First-principles data

1. BaCaO2 (Pnma), Ca vacancy, in the growth that favours it most: r2SCAN with HSE06 band edges (remark: further charges may be stable) formation energy with Fermi level at valence band top (charge +1) 2.75 eV, formation energy with Fermi level at valence band top (charge 0) 3.00 eV, formation energy with Fermi level at valence band top (charge -1) 3.25 eV, formation energy with Fermi level at valence band top (charge -2) 4.40 eV